Computed values

Crystal, Space group, System, Theory, Result
RuIr2Si2, P-3m1, -, PBEsol, C33 325.4 GPa; C44 126.6 GPa; Poisson's ratio (Hill) 0.315; longitudinal sound speed in the polycrystalline material 5.555 km s⁻¹; transverse elastic wave velocity in the polycrystal 2.889 km s⁻¹; Debye temperature ΘD from the average sound velocity 400.5 K
Ge2K2O7PbSr, #143, -, HSE06, computed VBM–CBM gap 4.87 eV
AuSiY, -, "film, in (001) orientation,, thickness: approx. 12 Å, indexing: ordered cell, substitution: Gd for outermost Y", r²SCAN, total magnetic moment per atom 0.85 μ_B/atom
C2N4Si, #224, "Co_C, 1-in-16 replacement", HSE06, computed occupied-unoccupied gap 2.041 eV; net μ_spin per cell 1 μB; maximum spin magnetic moment on a single atom 1.566 μB